DFT results

TaSn2S5Se (Cm, monoclinic), atomically thin sheet, 2-layer-thick film by PBE+D3(BJ) => electronic DOS in a window of about ±0.2 eV centered on the Fermi energy 0.202 states/eV per atom
IrPtAl3(11-20) slab (P3m1, trigonal), film thickness 4.2 Å by PBE => electronic DOS in a window of about ±0.2 eV centered on the Fermi energy 0.741 states/eV per atom
L12 PdCu3 (Pm-3m), (111) surface, 10.6 Å film by PBEsol (remark: doubtful) => electronic DOS in a window of about ±0.2 eV centered on the Fermi energy 0.303 states/eV per atom
TiTaSi4(001) slab (P2/c, monoclinic), film thickness 8.3 Å by PBE => electronic DOS in a window of about ±0.2 eV centered on the Fermi energy 0.546 states/eV per atom